DFT results

At the PET-OMat-S (machine-learned potential) level, an ultrathin sheet of germanium(II) selenide (GeSe) (biaxially strained in plane by +2%) (remark: doubtful: it relaxed to a cell whose proportions differ from the given one's by over 8%) shows a lowest zone-center optical phonon frequency (negative if imaginary) of 69.37 cm-1.

According to PET-MAD-S 1.6 (machine-learned potential), PbSiGe2 in P3m1 (remark: without LO-TO splitting) has a top zone-centre optical mode of 384 cm-1.

At the r2SCAN level, Pb3Ti2SnO9 in Cm (+4.5% shear strain between [001] and [010]) shows a reciprocal of the direction-averaged inverse hole effective mass of 0.587 m_e, a strain energy of 5.542 meV/atom and a shearing stress of 2.187 GPa.

According to PBE+D3, BiSbTe3 in R3m, no. 160 has a lowest zone-center optical phonon frequency (negative if imaginary) of 46.29 cm-1.

According to SevenNet-l3i5 (machine-learned potential), Ni2In-type Cu2In has a cell volume per atom of 15 Å³/atom.

At the PBE level, intermetallic LaIn2Sn in P4/mmm, no. 123 shows an electronic density of states near the Fermi level (within about 0.2 eV) of 0.537 states/eV per atom, an isotropic shear modulus μ (Hill approximation) of 25.74 GPa, an aggregate Young's modulus Y (VRH) of 66.25 GPa, an elastic stiffness c11 of 82.04 GPa, an elastic stiffness c12 of 43.76 GPa and an elastic stiffness c13 of 34.59 GPa.

At the revTPSS level, lead zirconium tin oxide (Pb2ZrSnO6) in P4mm, no. 99 (remark: doubtful: it includes the strain energy of another functional's geometry) shows a formation enthalpy of -2.0 eV/atom.

At the PBEsol level, scandium indium aluminum nitride (ScInAl2N4) in I-4, no. 82 (+2.4% [001] uniaxial strain) shows an ε(0) of 11.